1. GdTaO4 (P2/c), +4.5% shear strain between [010] and [100]: PET-OMat-S (machine-learned potential) (remark: without LO-TO splitting) maximum zone-center phonon frequency (no LO-TO splitting) 782 cm^-1
2. Lu3CuO6 (P-1): r2SCAN meta-GGA (remark: doubtful) mh* (harmonic average over directions) 1.327 m₀